Simulation summary

| compound | space group | case | observed | theory | remark | result |
|---|---|---|---|---|---|---|
| NiAl | Pm-3m, No. 221 | V substituting for Ni at the (112) antiphase boundary, R = 1/2[11-1] | - | r²SCAN | - | Bader charge of V at the site nearest the fault plane 0.39 e; distance between vanadium and its closest atom, for V on the site nearest the fault plane 2.493 Å; Bader charge of V far from the fault 0.04 e; nearest-neighbor distance of V far from the fault 2.556 Å; relaxation volume at a bulk-like site far from the fault plane 6.4 Å³ |
| a-InGaZnO (In:Ga:Zn = 1:3:2) | - | O atom (neighbours Ga at 1.86 Å (which has 4 O), Zn at 1.94 Å (4 O), Zn at 1.94 Å (4 O), In at 2.40 Å (4 O); 3.21 Å from the defect) at an O vacancy holding one H (charge 0; as H on metal; the missing O was bonded to 2 In and 1 Ga; nearest metals In at 1.7 Å, In at 2.0 Å, Ga at 2.2 Å, Zn at 3.4 Å and Zn at 3.5 Å) | - | LAK on r2SCAN geometries | not checked against measurements; a learned potential made the glass; this form is never the stable one in HSE06 | ¹⁷O isotropic hfcc -65.6 MHz; ¹⁷O hyperfine tensor eigenvalue closest to zero -55.3 MHz; principal value of A(¹⁷O) with the second-largest magnitude -55.4 MHz; ¹⁷O HFC tensor principal value of greatest magnitude -86.0 MHz |
| ZrO2 in the tetragonal P42/nmc structure with Sr replacing 3.12% of the cations, charge-balanced by vacancies on 1.56% of the O sites | - | in-plane lattice fixed to the polar phase's (111) plane at +3% biaxial strain, most stable orientation of this phase, one Zr31SrO63 special quasirandom structure | - | r2SCAN+rVV10 | the tetragonal cell is distorted, and is tetragonal only on average | Z*(Sr), mean 2.62 e; Z*(Zr), mean 5.31 e; Z*(O), mean -2.66 e |
| OsAl | Pm-3m, No. 221 | Cl at an interstitial site (Cl_i), energetically preferred site, Cl with 2 Al and 4 Os neighbors, referenced to Cl2 gas | - | r²SCAN | not checked against measurements | solution energy without ZPE correction 5.98 eV; solution energy E_sol including zero-point energy 6.03 eV |
| amorphous InGaZnO4 with a low mass density of 5.53 g cm⁻³ | - | In atom (neighbours O at 2.04, 2.06, 2.07 and 2.12 Å; nearest metal Zn at 3.31 Å; 2.55 Å from the defect) at an O vacancy (charge +2; the missing O was bonded to 3 In and 1 Ga; nearest metals Ga at 2.1 Å, In at 2.4 Å, In at 2.4 Å, In at 2.6 Å and In at 3.1 Å) | - | LAK ΔSCF on r2SCAN geometries | not checked against measurements; a learned potential made the glass; without the cell's charged background, about 0.2 eV higher per unit of positive charge | In 3d XPS binding energy shift vs. the mean over In atoms in the defect-free film 0.79 eV |
| solution equilibrium Cl^- + [Fe(H2O)6]^3+ <=> [FeCl(H2O)5]^2+ + H2O with water as the solvent | - | - | - | PBE0-D3(BJ)/SMD//B3LYP-D4 with 12 explicit outer waters | the same calculation in ωB97M-V/SMD missed its lab check; the method's mean absolute error on like measurements is 2.2 log units | log10 K_assoc at T = 25 °C 1.1 |
| Au/Ru(0001) surface alloy with 0.25 ML Au in the top layer | - | - | - | RPBE | the added element's arrangement is assumed | work function 4.93 eV |
| HfZrO4 | Pc, No. 7 | Ta dopant on a Hf site (TaHf), alloy with ordered site occupancies, energetically preferred defect structure taken separately for each charge | - | DD-r2SCAN | not checked against measurements | algebraically smallest eigenvalue of Pij, the elastic dipole tensor, in the +1 charge state with EF at the valence-band edge (positive if the crystal expands) -7.8 eV; intermediate principal value of the elastic dipole tensor (positive = expansive) for charge state +1, Fermi level at the VBM -5.7 eV; highest principal component of the elastic dipole tensor, P_max (charge state +1, Fermi level at the valence band maximum, positive for expansion of the host) -2.2 eV |
| the gas-phase dissociation TeHI⁺ → TeH⁺ + I | - | - | - | ωB97M-V//ωB97X-D3(BJ) | not checked against measurements | reaction energy for dissociation at 0 K 1.99 eV |
| Si dangling bond (backed by two Si and one O) near the interface of SiO2 on Si(001) under 1.5% biaxial tension | - | distance from interface 2 into the Si: 0.8 Å | - | r²SCAN | one site in one model; shallow levels aren't counted | stable defect charge at EF − EV = 0, with EV that of Si 1 e; stable charge state at the Si CBM 0.00 e |
| clean TiN(100) | - | surface Ti atom (bonded to 5 N, and to F of the adsorbate; 0.1 Å above the adsorbate-free surface's top heavy atom; one of 2 alike) beside reacted F2 (split into 2 × F (on Ti)), coverage 0.86 × 10¹⁴ cm⁻² | - | r2SCAN on r2SCAN+rVV10 geometries | other products may be lower | Q_Bader of Ti (ground state) 2.04 e; Bader atomic charge q(Ti) in the core-hole final state, hole charge counted 1.69 e |
| CrB-type SrGe | Cmcm, No. 63 | at the r2SCAN equilibrium geometry, lattice constants ordered c < a < b | - | HSE06 + Boltzmann transport with a constant relaxation time | the same calculation in r2SCAN missed its lab check on Hall coefficients for a constant mean free path; so anisotropic that a polycrystal's value can lie far from the mean | ordinary Hall coefficient for B ∥ a and ωcτ ≪ 1 at 295 K (RH < 0 for electrons) -7.98 ×10⁻¹⁰ m³/C; low-field Hall coefficient R0 for H ∥ b at T = 295 K 16.3 ×10⁻¹⁰ m³/C; weak-field ordinary Hall constant at 295 K for a c-axis field (positive if hole-like) -10.5 ×10⁻¹⁰ m³/C; directionally averaged low-field Hall coefficient R0 at T = 295 K -0.697 ×10⁻¹⁰ m³/C |
| ZrO2 in the polar orthorhombic Pca2_1 structure with Al replacing 6.25% of the cations and O vacancies on 1.56% (compensating) and 3.12% (uncompensated) of the O sites | - | stress-free, single Zr30Al2O61 special quasirandom structure, collective polarization reversal through the Pbcm intermediate with oxygen crossing the cation planes | - | HSE06 on r2SCAN+rVV10 geometries | not checked against measurements | activation barrier for ferroelectric switching 166.4 meV per formula unit |
| SiH2Br2(ads) → SiH2Br(ads) + Br(ads) on Si-terminated NbSi2(10-12) | - | - | - | rev-vdW-DF2 | it probably has a faster way to split | breaking Br-Si bond distance at the TS 2.72 Å; absolute value of the transition-state imaginary frequency, frozen slab 90 1/cm; net Bader charge of the adsorbate at the transition state -0.83 e; E_ZPE(TS) − E_ZPE(IS) -0.01 eV |
| initially bare Si0.5Ge0.5(100), with buckled dimers (p(2×2)), after adsorbing 9.8 Br per nm² | - | surface area of 1.23 nm² per cell | - | r2SCAN+rVV10 | a rebuilt layer, which a real surface needn't reach; one random arrangement of the alloy | mean net atomic charge (Bader) before modification, surface Ge that gains 1 added Br neighbors 0.02 e; mean net atomic charge (Bader) after modification, surface Ge with 1 added Br neighbors 0.19 e; mean length of the intact back bonds to Ge, Si before the modification (surface Ge bonded to 1 Br of the added atoms) 2.492 Å; mean length of the intact back bonds to Ge, Si after the modification (surface Ge bonded to 1 Br of the added atoms) 2.453 Å |
| an isolated pair of neutral K and Ba atoms | - | lowest electronic state found, relative to the separate atoms | - | scalar-relativistic r2SCAN | not checked against measurements | E_int at R = 0.25 Å 10777.5 eV; E_int at R = 0.3 Å 6979.0 eV; E_int at R = 0.35 Å 4710.6 eV; E_int at R = 0.4 Å 3318.0 eV; E_int at R = 0.45 Å 2422.2 eV; E_int at R = 0.5 Å 1808.1 eV |
| the aqueous half-reaction [MoO3F2(H2O)]²⁻ + e⁻ ⇌ [MoO2F2(OH)2]³⁻ | - | - | - | r2SCAN-D4/SMD//B3LYP-D4 with no outer waters and a literature proton hydration energy | the same calculation in ωB97M-V/SMD missed its lab check; the method's mean absolute error on like measurements is 0.26 V | standard reduction potential vs. SHE -1.88 V |
| H scission step BHOC(CF3)(CHC(CF3)(O))* → BOC(CF3)(CHC(CF3)(O))* + H* on the (211) facet of Ir | - | - | - | harmonic transition-state theory on RPBE//rev-vdW-DF2 | - | log10 of the rate constant of the forward reaction in s⁻¹ at 200 °C 10.5; log10 of the rate constant of the forward reaction in s⁻¹ at 300 °C 11.1; log10 of the rate constant of the forward reaction in s⁻¹ at 400 °C 11.4; log10 of the reverse rate coefficient in s⁻¹ per surface site at 300 °C, for unit coverages of the reacting species 2.1 |
| W2C | Pbcn | - | W2C (phase not stated): formation enthalpy -6.3 kcal/mol (298 K, combustion calorimetry) | rev-vdW-DF2 | not checked against measurements | formation energy -0.07 eV per atom |
| Ti at the Σ = 9 (221)[1-10] symmetric tilt grain boundary in fcc Rh | - | Rh-site substitution, solute areal density 2.31 nm⁻² | - | PBEsol + Landauer transport | the same calculation in r2SCAN missed its lab check on pure metals' clean boundaries; may not be converged | segregation-induced change in GB specific resistance 0.116 fΩ m²; RA 0.523 fΩ m²; mean reflection coefficient for electrons 54.0 %; Landauer conductance divided by cross-sectional area 1.032 ×10¹⁵ S/m² |
| monoclinic (P21/c) ZrO2 with La on 12.5% of the cation sites and compensating vacancies on 3.12% of the O sites, with the dopants clustered on neighbouring sites | - | stress-free, Zr28La4O62 cell | - | r²SCAN | not checked against measurements; the polar phase is strongly distorted; a more distorted form of the stress-free monoclinic phase is lower | E − E_Pca2_1 -15.2 meV per formula unit |
| homogeneous gas-phase protolytic reaction between AlH(CH3)2 and HI producing AlH(CH3)I and CH4 | - | - | - | PBE0-D3(BJ)//ωB97X-D3(BJ) | - | heat of reaction ΔH at 298 K -159.1 kJ/mol |
| gaseous GeF4(NCMe)⁺ | - | doublet, in loosely held pieces, cation of: (acetonitrile)tetrafluorogermanium | - | ωB97X-D3(BJ) | - | zero-point energy correction 1.520 eV |
| dissociative attachment of a free electron to TaFCl4 (gas phase, products TaFCl3⁻ and Cl) | - | - | - | PBE0-D3(BJ)//ωB97X-D3(BJ) | not checked against measurements | 0 K thermochemical threshold energy 2.08 eV |
| heavily bismuth-doped Si3Ge (P-4m2) with 12.5% germanium-site substitution (1.5×10²¹ cm⁻³) | - | chemically ordered alloy, periodic neutral impurities, r2SCAN lattice of the undoped host, spin-orbit coupling neglected | - | HSE06 on r2SCAN geometries | not checked against measurements | EF relative to the CB edge (undoped host, rigid bands, equal number of added electrons) 0.540 eV; Fermi-level DOS of the undoped crystal in the rigid-band approximation (RBA) at the same electron density n 6.8e+21 per eV per cm³ |
| CH2NH adsorbed on Si-terminated Mo3Si(110) | - | - | - | r2SCAN+rVV10//rev-vdW-DF2 | the same calculation in rev-vdW-DF2 missed its lab check | E_ads (negative if bound) -1.78 eV; formation energy (gas-phase references: CH4, NH3, H2) 0.91 eV |
| pristine (-111) facet of m-ZrO2 | - | N atom (bonded to 2 C and Si, and to Zr of the surface) of intact adsorbed SiMe3(NMe2), coverage 0.75 × 10¹⁴ cm⁻² | - | r2SCAN+rVV10 | - | shortest N-C bond distance 1.48 Å; longest N-C bond distance 1.49 Å; bonded N–Si distance 1.81 Å; r(N_ads–Zr_surf) 2.56 Å; z coordinate relative to the highest non-hydrogen atom of the slab without adsorbate 1.7 Å |
| gas-phase reaction HfF4 + H2O → HfF3(OH) + HF | - | - | - | r2SCAN-D4//PBE0-D3(BJ) | not checked against measurements; the saddle lies below the separated products; the barrier from the reactants' complex may be much higher | apparent enthalpy barrier of the single step at 298 K, relative to infinitely separated reactants -4.9 kJ/mol |
| a-In2O3 | - | In atom (bonded to 5 O; 3.38 Å from the defect) at interstitial H (charge -1; as H on metal; nearest metals In at 2.0 Å, In at 2.0 Å, In at 2.6 Å, In at 2.8 Å and In at 3.4 Å) | - | LAK on r2SCAN geometries | such values missed their lab check, which had only other elements; a learned potential made the glass; usually not the lowest form at this charge | indium-115 quadrupolar coupling C_Q 308 MHz |
| Si-terminated C54-TiSi2(111) surface with one Si atom at 3.1 Å depth replaced by In | - | lattice parameters a < b < c | - | r2SCAN+rVV10 on rescaled rev-vdW-DF2 geometries | the same calculation in rev-vdW-DF2 missed its lab check on pure metals; the clean surface is partly reconstructed | formation energy of substitutional In at the Si site relative to InH3(g) − 3/2 H2(g) and Si(s) -0.57 eV; E_segr from a like site at 4.4 Å depth to this site (negative if exothermic) -0.13 eV |
| C interstitial near the SiO2/4H-SiC(11-20) interface | - | 0.9 Å into the 4H-SiC from interface 1, bonded to 1 C + 2 Si at charge +2, bonded to 1 C + 3 Si at charge -2 | - | r²SCAN | one site in one model; one charge is only metastable; a lower state of another sort isn't counted; the defect moves or rebonds away from this site; the same calculation in HSE06 missed its lab check | Et − Ev (0/-1), 4H-SiC 3.04 eV |
| FeCl(CO)3⁻(g) → FeCl(CO)2⁻(g) + CO(g) | - | - | - | ωB97M-V//ωB97X-D3(BJ) | not checked against measurements; the double hybrid and the other functionals disagree; spin-contaminated | reaction energy for dissociation at 0 K 1.19 eV |